Calculated properties

When ThSiO$_4$(1 0 0) (I4$_1$/amd, no. 141) (10.7 Å film) is calculated with r²SCAN, the mean distance to the nearest neighbour is 1.746 Å, the distance between the film's outermost nuclei is 9.492 Å and the shortest distance between two atoms is 1.607 Å.